O–Si⁴⁺–O migration pathway of Se around site 21 at the SiO2/Si(001) interface (model A, Si–O–Si = 144° and 139°, strain ε = +0.1%); r²SCAN (VASP, relaxed, spin orbit: False, test path: True); migration energy barrier 0.4 eV
silicon migration pathway O–Si(IV)–O at the interface between (111) silicon and SiO2 (model A, around site 16, 139° and 152° Si–O–Si angles); HSE06 (VASP, on relaxed structures); E_f (relative to the atom in c-Si) 4.23 eV; reaction energy of the hop 0.630 eV; migration energy barrier 2.55 eV
exchange reaction of COF2 with H3Si-OH; CCSD(T) at the basis limit; activation energy 1.348 eV; energy of reaction -0.819 eV
substitutional Se on Si site 1 of plane 4, with 4 Si nearest neighbors, in wide sample 1 of an amorphous Ti0.50Si0.50 contact to Si; r²SCAN; V_doped − V_undoped -1.19 Å3; energy retained once the dopant has been removed 0.025 eV; magnitude of the volume change remaining once the dopant is removed 2.4 Å3
P-on-Si substitution with 6 Ti and 1 Si neighbours in the film of the a-Ti0.50Si0.50-on-Si contact (site 13, sample 8); r²SCAN; V_doped − V_undoped -0.567 Å3; energy retained once the dopant has been removed 0.00025 eV; magnitude of the volume change remaining once the dopant is removed 0.034 Å3
S-segregated Σ5(210) boundary in Co (interstitial position 1); r²SCAN; segregation energy per defect -1.95 eV; grain boundary energy -0.83 J m⁻²; excess volume per unit grain boundary area 0.778 Å; area-specific resistance 1.349 fΩ m²
oxygen on +0.8%-strained Pd_ML/Ru(0001); HSE06 (VASP, free layers: 2, layers: 4); differential adsorption energy of oxygen on going from 1/2 to 1 monolayer 1.55 eV
substitutional Al on Si site 6 (9 Ti neighbors) in the amorphous Ti0.62Si0.38 contact film on Si (sample 2); r²SCAN; V_doped − V_undoped 1.58 Å3; energy retained once the dopant has been removed 0.00052 eV; magnitude of the volume change remaining once the dopant is removed 0.082 Å3
oxygen on Mo(110), after 30 L of O2 at 200 K; the mean of r²SCAN and BEEF-vdW; differential E_ads(O) at final coverage -3.22 eV; average adsorption energy per O atom -3.78 eV
a Σ11(332) grain boundary in Mo with S in hole 1; r²SCAN; excess volume per unit grain boundary area 0.684 Å; area-specific resistance 1.217 fΩ m²
Mo Σ5(310) GB with O and C interstitials at sites 1 and 3, respectively, and O substituting for Mo at the small-volume site; r²SCAN; excess volume per unit grain boundary area 1.34 Å; area-specific resistance 3.017 fΩ m²
Mo Σ27(552) GB with interstitial C at site 2 and S substituting for Mo at the compressed site; r²SCAN (VASP, on a learned potential's structure, cutoff ev: 450, mesh ang: 32, semicore: True); segregation energy per defect -2.40 eV
amorphous Ti0.50Si0.50 contact on Si (sample 1) with C at void site 3 of the film, next to 1 Ti and 3 Si atoms; HSE06+SOC; segregation energy relative to the bulk -0.13 eV; electron SBH shift -0.005 eV
As substituting for Ge in plane 2 (site 2, 4 Ge neighbors) at the a-Ti0.50Ge0.50/Ge interface, sample 1; r²SCAN; V_doped − V_undoped 0.842 Å3; energy retained once the dopant has been removed -0.00025 eV; magnitude of the volume change remaining once the dopant is removed 0.11 Å3
Ga for Si in plane 3 (site 3, with 4 Si as neighbours) at a contact of amorphous Ni0.50Si0.50 on Si, sample 4; r²SCAN; V_doped − V_undoped 0.144 Å3; energy retained once the dopant has been removed -0.00043 eV; magnitude of the volume change remaining once the dopant is removed 0.93 Å3
Σ3(112) grain boundary in W with N at interstitial site 1; r²SCAN (our DFT code, on a learned potential's structure, mesh ang: 24); segregation energy per defect -1.81 eV; grain boundary energy -1.50 J m⁻²
Si(III)–AlH–Ge migration path of O at the Si(110)–SiO2 boundary (structure D, bridging O replaced by AlH and the second Si(III) by Ge, across site 13, Si–O–Si = 137°); HSE; E_f (relative to the atom in c-Si) -2.14 eV; reaction energy of the hop 1.61 eV
B substituting for Si in plane 3 (site 1, 4 Si neighbors) at the a-Ni0.50Si0.50/Si interface, sample 1; r²SCAN (VASP, relaxed, k points: 4); segregation energy relative to the bulk -0.43 eV; electron SBH shift 0.427 eV; V_doped − V_undoped -10.4 Å3
a (10-14) grain boundary in Ru with S for its roomy atom; r²SCAN; segregation energy per defect -1.51 eV; grain boundary energy 0.96 J m⁻²; excess volume per unit grain boundary area 0.854 Å
oxygen on a monolayer of Pd on Pd on Pt(111) at +2.2% strain; the mean of r²SCAN and BEEF-vdW; O chemisorption energy at 1/4 ML -1.42 eV; adsorption energy E_ads of the O added between 1/4 and 1/2 ML -0.83 eV; differential adsorption energy of oxygen on going from 1/2 to 1 monolayer 0.33 eV; change in work function at a coverage of 1/4 monolayer 0.52 eV; ω_⊥ of adsorbed O at θ = 1/4 ML 405 1/cm; surface–subsurface layer swap energy with adsorbed O 0.00 eV atom⁻¹
a Σ19(331) grain boundary in Ir with F for its roomy atom; LDA (CP2K, on a learned potential's structure); area-specific resistance 1.070 fΩ m²
atomic oxygen on a +1% strained Rh(111) surface; RPA (GPAW, free layers: 2, layers: 5); O chemisorption energy at 1/4 ML -1.82 eV; adsorption energy E_ads of the O added between 1/4 and 1/2 ML -1.50 eV
Cl-doped Ir Σ13(320) boundary (dopant on the loose substitutional site); PET-MAD (a learned potential); segregation energy per defect -2.52 eV; excess volume per unit grain boundary area 1.18 Å
Ga for Si in plane 3 (site 1, with 2 Ge and 2 Si as neighbours) at a contact of amorphous Ni0.50(Si,Ge)0.50 on Si0.5Ge0.5, sample 1; r²SCAN; V_doped − V_undoped 0.723 Å3; energy retained once the dopant has been removed -0.0016 eV; magnitude of the volume change remaining once the dopant is removed 0.71 Å3
Cu Σ13(320) GB with interstitial S at site 1 and substitutional S at the large-volume site; PET-MAD (a learned potential); segregation energy per defect -0.74 eV; excess volume per unit grain boundary area 1.78 Å
sulfur substituted for silicon at site 3 (next to 2 Ge and 2 Si) in atomic plane 4 of wide sample 3 of an amorphous Ti0.50(Si,Ge)0.50 contact on Si0.5Ge0.5; HSE06+SOC; segregation energy relative to the bulk -1.39 eV; electron SBH shift -0.367 eV
boron migrating along the Si(0)-Si(III)-O linkage at the interface between (001) silicon and SiO2 (model A, entry 5, 2.33 Å Si-Si bond, 131° Si-O-Si angle, total charge +1); r²SCAN (CP2K, relaxed, force limit: 0.015, mesh basis: TZV2P); reaction energy of the hop 0.220 eV
substitutional As on Si site 1 (4 Si neighbors) in layer 3 of the a-Ti0.50(Si,Ge)0.50/Si0.5Ge0.5 contact (sample 23); a tunnelling model on HSE06+SOC; base-10 logarithm of the contact resistivity in Ω·cm² -9.43
Sb migration along the Si⁰–Si²⁺–O path at a thick Si(001)/SiO2 interface (model C, entry 30, Si–Si bond length 2.33 Å, Si–O–Si bond angle 141°); HSE06 (CP2K, on relaxed structures, arrangements: 3); E_f (relative to the atom in c-Si) 3.35 eV
Sn substituting for Si in plane 5 (site 1, 4 Si neighbors) at the a-Mo0.33Si0.67/Si interface, sample 2; r²SCAN; V_doped − V_undoped 7.29 Å3; energy retained once the dopant has been removed 0.00045 eV; magnitude of the volume change remaining once the dopant is removed 0.015 Å3
O hopping along Si⁴⁺-O-Si⁴⁺ in amorphous SiO2, model A (across 1: Si-O-Si 119°); HSE06 (VASP, on relaxed structures, cutoff ev: 650, fock grid: Normal, force limit: 0.02); migration energy barrier 1.33 eV
substitutional S on Si site 8 of plane 4, with 4 Si nearest neighbors, in wide sample 7 of an amorphous Ti0.50Si0.50 contact to Si; r²SCAN; V_doped − V_undoped 1.15 Å3; energy retained once the dopant has been removed 0.0028 eV; magnitude of the volume change remaining once the dopant is removed 0.061 Å3